DFT results

- CaZr5N6 (C2/m, No. 12): r²SCAN rigidity modulus 164 GPa, modulus of elasticity 400 GPa, lateral contraction ratio ν 0.22, density 6.52 g/cm3, bulk modulus of elasticity 236 GPa, universal elastic anisotropy index 0.10